1. hafnon (HfSiO4), complex of substitutional B on the Si site and substitutional N on the O site (BSi–NO), charge -1, spin 1/2, about Cs symmetry, nucleus: B with 3 O at 1.50 to 1.51 Å and 1 N at 1.55 Å, part of the defect, 1.55 Å from the atom with the most spin: DD-PBE0 on HSE06 geometries a_iso(¹¹B) -22.8 MHz, dipolar hyperfine coupling T of ¹¹B (A∥ = a_iso + 2T) 2.99 MHz, CQ(¹¹B) -0.60 MHz, net spin within the atom's Voronoi cell 0.000 electrons
2. F diffusion along the Mo Σ13(431)[-111] symmetric tilt GB (bcc): RPBE (remark: the same calculation in r2SCAN missed its lab check) Q along [-111] (formation + migration) 0.62 eV, Q along [2-57] (formation + migration) 1.65 eV, activation energy in the easiest direction minus the bulk value -0.09 eV, minimum Qgb plus segregation energy, relative to lattice diffusion -2.20 eV
3. a-In–Ga–Zn–O with cation ratio In:Ga:Zn = 5:1:3, Zn atom (bonded to 4 O; 3.77 Å from the defect) at interstitial H (charge -1; as H on metal; nearest metals In at 2.0 Å, In at 2.0 Å, Zn at 2.6 Å, Zn at 3.0 Å and Ga at 3.2 Å): LAK on r2SCAN geometries (remark: such values missed their lab check; a learned potential made the glass; usually not the lowest form at this charge) ⁶⁷Zn NMR quadrupolar coupling parameter C_Q -14.9 MHz
4. Al3Ni2 (P-3m1), solute Be atoms, chemical potentials bounded by the elemental phases or spontaneous vacancy formation, competing compounds not considered: PBEsol on r2SCAN geometries (remark: the same calculation in r2SCAN missed its lab check; this route is in doubt) Q (V_Ni mechanism, equilibrium, Ni-rich, from the most stable site) 6.02 eV, equilibrium activation energy Q for diffusion via Al vacancies in the Ni-rich limit, measured from its lowest-energy site 3.06 eV, equilibrium activation energy Q for diffusion via Ni vacancies in the Al-rich limit, measured from its lowest-energy site 2.97 eV, Q (V_Al mechanism, equilibrium, Al-rich, from the most stable site) 5.18 eV
5. sapphire (Al2O3), complex of substitutional C on the Al site and substitutional Si on the Al site (CAl–SiAl), q = 0: DFT (r2SCAN) average net Bader charge of 2 oxygen atoms at a distance of 5.7 Å from the defect centre -1.67 e
6. CH3Cl* → CH3* + Cl* step on Al-terminated D0₂₃-ZrAl3(110): rev-vdW-DF2 C-Cl bond length in the transition state (breaking bond) 2.31 angstrom, transition-state imaginary-mode wavenumber with immobile slab atoms, sign dropped 303 cm^-1, Bader charge on the adsorbate in the transition state (net) -0.62 e, ZPE correction to the forward barrier -0.10 eV
7. α-quartz SiO2 (P3221), substitutional Cd on the Si site (CdSi), charge +1, spin 3/2, about C1 symmetry, nucleus: Si with 4 O at 1.59 to 1.66 Å, 3.78 Å from the atom with the most spin: hybrid DFT (HSE06) (remark: a lower, rearranged state exists; the isotropic part lacks core polarization) ²⁹Si HFC Axx (principal value of smallest magnitude) 10.8 MHz, median-magnitude eigenvalue of A(²⁹Si) 12.0 MHz, ²⁹Si HF tensor principal value Aii (largest in magnitude) 12.3 MHz
8. 4H-SiC(0001) with one H adatom on each top-layer Si, reaction Si-H* + ZnEt2 → Si-ZnEt* + C2H6 (ligand exchange on a hydrogen-ended surface), periodic cell with a 0.98 nm² cross section: transition-state theory on HSE06-D3(BJ)//r2SCAN+rVV10 with a ωB97M-V cluster correction (remark: not checked against measurements; on the hexagonally stacked one of this polytype's two terraces) log10(k/s⁻¹) from the adsorbed state at 300 °C -4.4, log10(k/s⁻¹) from the adsorbed state at 400 °C -1.9